{"formula": "aqueous conversion of [In(C3H2O4)(OH)(H2O)3] (octahedral, singlet, ligand bound by 2 carboxyl O) to [In(C3H3O4)(OH)2(H2O)3] (octahedral, singlet, ligand bound by 1 carboxyl O, protonated at carboxyl O)", "case": "balanced by liquid water; ligand, in any protonation state: malonate", "xc": "PBE0-D3(BJ)/SMD//B3LYP-D4 with no outer waters", "remark": "not checked against measurements", "standard free energy change ΔG° at 25 °C [kJ mol⁻¹]": 30.6}
{"formula": "the gas-phase reaction Ti(C5Me5)H3 → Ti(C5Me5)H2 + H", "xc": "ωB97M(2)//PBE0-D3(BJ)", "remark": "not checked against measurements; a structure keeps a stray imaginary mode", "ΔH_diss(298 K) of the bond [kJ mol⁻¹]": 248.7}
{"formula": "2H-Se₂W", "case": "Pb_W center", "xc": "r2SCAN+rVV10 with HSE06 band edges", "remark": "spin-orbit coupling matters here, and is left out", "E(0/-) - E_VBM [eV]": 0.61, "E_CBM - E(0/-) [eV]": 0.90, "E(-/2-) - E_VBM [eV]": 1.06, "E_CBM - E(-/2-) [eV]": 0.45}
{"formula": "reaction H2O* + O* → 2 OH* on Mo/N-terminated β-Mo2N(001)", "xc": "harmonic transition-state theory on RPBE//rev-vdW-DF2", "remark": "a lower minimum than the products' lies just after the saddle; no saddle, as the path falls straight to the products", "base-10 logarithm of the per-site reverse rate constant in s⁻¹ at 300 °C and unit coverages": 11.9}
{"formula": "alpha-Al₂O₃", "case": "C_Al–Oᵢ pair, charge +2, spin 1/2, about C1 symmetry, nucleus: Al with 6 O at 1.79 to 2.10 Å, 1.93 Å from the atom with the most spin", "xc": "PBEsol on HSE06 geometries", "remark": "the isotropic part lacks core polarization", "²⁷Al isotropic hyperfine coupling constant [MHz]": -12.7, "axial part b of the aluminum-27 hyperfine interaction (A∥ = A_iso + 2b) [MHz]": 0.73}
{"formula": "O site occupied by F in a stack of amorphous Ta₂O₅ between two TiN(001) contacts with an extra 5.2 O per nm²", "case": "in amorphous Ta₂O₅, 10.6 Å from the outermost electrode layer at interface 1, site with 2 Ta nearest neighbours, areal density 8.6×10¹³ cm⁻²", "xc": "r2SCAN", "remark": "one site in one model; includes a wider rearrangement of the stack; not checked against measurements", "formation energy at the metal gate Fermi level, chemical potentials from F₂ and O₂ molecules [eV]": -0.49}
{"formula": "low-density a-InGaZnO₄ (ρ = 5.53 g/cm³)", "case": "O atom (bonded to 3 In and 1 Zn at 1.98 to 2.25 Å), pristine structure from quench run 5", "xc": "HSE06 on r2SCAN geometries", "remark": "such values missed their lab check; a learned potential made the glass", "oxygen-17 quadrupolar coupling C_Q [MHz]": 1.64}
{"formula": "bare Ru(0001) surface", "case": "Hf atom (bonded to 4 Cl, and to 2 Ru of the surface) of intact adsorbed HfCl4, coverage 0.99 × 10¹⁴ cm⁻²", "xc": "PBEsol ΔSCF on r2SCAN+rVV10 geometries", "remark": "its lab check passed, but had no case like this; its calibration, in a metal, may not carry over; less sure for a transition metal in a compound", "Hf 4f7/2 binding energy (referenced to the Fermi level, calibrated to one measured line) [eV]": 15.34}
{"formula": "second transition state in the aqueous cleavage of the Ge-N bond of Ge(OH)3-NH2 (a cluster model of the oxidised surface of a nitride of Ge) by HF", "case": "3 further explicit waters, etchant at 1 mol/L, associative path; at this point: Ge-N breaks", "xc": "ωB97M-V/SMD//B3LYP-D4", "remark": "a structure keeps a stray imaginary mode", "Wiberg bond order between the central Ge and the leaving N": 0.08, "intrinsic atomic orbital partial charge on the central germanium atom [e]": 1.81, "q_IAO(leaving N) [e]": -0.85}
{"formula": "coherently strained W on Re(0001)", "xc": "PBEsol", "remark": "the same calculation in r2SCAN+rVV10 missed its lab check on wetting", "energy per atom to add ML 1, referenced to strain-free bulk metal (negative if wetting) [eV]": 0.41, "film growth energy per atom for monolayer 2, referenced to the relaxed bulk metal [eV]": 0.37, "film growth energy per atom for monolayer 3, referenced to the relaxed bulk metal [eV]": 0.43, "change in surface free energy from the first ML at 0 K, with the metal chemical potential set to the bulk metal [J m-2]": 1.00, "−E_ads per atom for the first monolayer, relative to free atoms (positive = bound) [eV]": 8.73}
{"formula": "clean (110) face of Al₀.₅Ga₀.₅As", "case": "reaction PH3(g) → PH2* + H* (dissociative adsorption; PH2 goes to the Ga atom and H to the As atom) at two bonded surface atoms (bare Ga and bare As), surface cell area 1.36 nm²", "xc": "r2SCAN+rVV10", "remark": "one random arrangement of the alloy", "net charge of the reacting As atom from Bader analysis of the transition state [e]": -0.61, "net charge of the reacting Ga atom from Bader analysis of the transition state [e]": 0.76, "net charge of the reacting P atom from Bader analysis of the transition state [e]": 0.81, "net charge of the reacting H atom from Bader analysis of the transition state [e]": 0.02}
{"formula": "amorphous SiO2 with 4.1 OH per nm²", "case": "O atom (in C2F3O2; bonded to C; accepting an H bond from O) of the adsorbed product of the step OH* + CF3COOH → O2CCF3* + H2O, coverage 0.69 per nm²", "xc": "PBEsol ΔSCF on r2SCAN+rVV10 geometries", "remark": "its lab check passed, but had no case like this; one small patch, and a learned potential made the glass; the surface is metastable, as it has a lower form; the product may have lower forms", "O 1s binding energy (referenced to the vacuum level of the adsorbate-free surface, calibrated to one measured line) [eV]": 538.89, "O 1s chemical shift referenced to the substrate's own O 1s line [eV]": 0.73}
{"formula": "monoclinic P21/c ZrO₂ with 6.25% cation-site Al doping and 1.56% of O sites vacant for charge compensation", "case": "in-plane lattice fixed to the polar phase's (001) plane at -3% biaxial strain, most stable orientation of this phase, one Zr₃₀Al₂O₆₃ special quasirandom structure", "xc": "r2SCAN", "remark": "not checked against measurements", "average low-frequency dielectric constant at constant strain": 19.1, "strain-clamped static relative permittivity normal to the film, longest cell axis out of plane and unique twofold axis in plane": 16.2, "average high-frequency dielectric constant ε_∞": 4.77, "lowest principal low-frequency permittivity at constant strain, electronic plus ionic": 15.7, "middle eigenvalue of the static dielectric tensor at fixed strain": 20.0, "largest principal static dielectric constant at fixed strain": 21.5}
{"formula": "Al4Ca", "sg": "I4/mmm", "case": "Ca on Al's site, the 4d Al site", "xc": "LAK + defect scattering theory", "remark": "not checked against measurements", "Δρ_0,avg/c in the dilute limit [μΩ cm per at.%]": 16.0}
{"formula": "B₂Ti", "sg": "P6/mmm", "case": "cobalt diffusion via vacancies, substitutional on the Ti site, paired with V_Ti", "xc": "optB86b-vdW on r2SCAN geometries", "remark": "not checked against measurements; may not be converged with the cell's size", "vacancy–solute binding energy, positive for attraction [eV]": 0.19}
{"formula": "gamma-InSe", "case": "Tiᵢ center, growth conditions chosen to minimise the dopant's formation energy, Ti chemical potential -1.48 eV referenced to the element", "xc": "r2SCAN+rVV10 with HSE06 band edges", "remark": "a lower state may be missing; not checked against measurements", "energy of formation for net charge +2 with the electron chemical potential at the VBM [eV]": 0.43, "energy of formation for net charge +1 with the electron chemical potential at the VBM [eV]": 1.51, "midgap formation energy [eV]": 1.59}
{"formula": "the aqueous oxidation of the Si-Si bond of SiF-Si at a corner of a ten-atom cage cut from silicon and capped with H, as on a (111) face (a cluster model of silicon) by HO2⁻", "case": "3 further explicit waters, etchant at 1 mol/L, multistep oxidation", "xc": "PBE0-D3(BJ)/SMD//B3LYP-D4", "remark": "this method missed its lab check; the change with temperature is unreliable", "log10(k_Eyring/s⁻¹) per bond at 80 °C with 1 mol/L etchant": 3.9}
{"formula": "wurtzite AlN", "sg": "P6₃mc", "case": "N_Al center, charge -3, spin 1/2, about C1 symmetry, nucleus: N with 1 N at 1.34 Å and 2 Al at 1.79 to 1.97 Å, part of the defect and with the most spin", "xc": "HSE06", "¹⁴N isotropic hyperfine coupling constant [MHz]": 22.6, "axial part b of the ¹⁴N hyperfine interaction (A∥ = a_iso + 2b) [MHz]": 23.6, "¹⁴N NQCC [MHz]": -4.46, "asymmetry parameter η": 0.43, "spin density integrated over the atom's Voronoi cell [electrons]": 0.443, "atomic s spin population ρ_s (PAW sphere) [electrons]": 0.013}
{"formula": "gas-phase reaction ZrCp2Cl2 + H2O → ZrCp2Cl(OH) + HCl", "xc": "transition-state theory on ωB97M(2)//PBE0-D3(BJ)", "remark": "not checked against measurements; the saddle lies below the separated products; the barrier from the reactants' complex may be much higher", "log10 of the reaction frequency per molecule (s⁻¹) in 100 Pa of co-reactant at 200 °C": -1.5, "log10 of the reaction frequency per molecule (s⁻¹) in 100 Pa of co-reactant at 300 °C": -0.9, "log10 of the reaction frequency per molecule (s⁻¹) in 100 Pa of co-reactant at 400 °C": -0.5}
{"formula": "amorphous oxide with a metal composition of In:Ga:Zn = 3:1:2", "case": "In atom (bonded to 5 O at 2.07 to 2.34 Å), pristine structure from quench run 6", "xc": "HSE06 on r2SCAN geometries", "remark": "such values missed their lab check, which had only other elements; a learned potential made the glass; the sign means little, as η is near 1", "¹¹⁵In NQCC (C_Q) [MHz]": 188}
{"formula": "reaction AsOI₂(g) → AsI₂(g) + O(g)", "xc": "PBE0-D3(BJ)//ωB97X-D3(BJ)", "remark": "not checked against measurements", "BDE at 0 K [eV]": 3.38}
{"formula": "Zr-substitutional Ti in freestanding ML 1T-ZrS₂", "xc": "HSE06", "remark": "such sites, shapes and spins missed their lab check", "μ_spin, net, at charge +2 [Bohr magnetons]": 0.0, "shortest Ti–S bond length, charge state +2 [Å]": 2.25, "net atomic charge of Ti from Bader analysis, charge state +2 [e]": 1.88, "μ_spin, net, at charge 0 [Bohr magnetons]": 0.0, "shortest Ti–S bond length, charge state 0 [Å]": 2.45, "net atomic charge of Ti from Bader analysis, charge state 0 [e]": 1.96}
{"formula": "N_O defect in a-In-Ga-O (In/Ga = 2/1)", "case": "mean across 5 sites, local environment of the replaced O: 2 × In + 1 × Ga", "xc": "HSE06", "remark": "a learned potential made the glass; not checked against measurements, and a related check on crystals missed", "E(+/-) - E_VBM [eV]": 1.98}
{"formula": "bare (110) face of RuAl", "case": "surface Al atom (bonded to 6 Ru and 4 Al, and to Ta of the adsorbate; level with the adsorbate-free surface's top heavy atom; one of 2 alike) beside reacted TaCl5 (split into Cl4Ta (on Al and Ru) and Cl (on Al and Ru)), coverage 1.00 × 10¹⁴ cm⁻²", "xc": "PBEsol ΔSCF on r2SCAN+rVV10 geometries", "remark": "its lab check passed, but had no case like this; its calibration, in a metal, may not carry over; other products may be lower", "Al 2p3/2 binding energy (referenced to the Fermi level, calibrated to one measured line) [eV]": 71.98}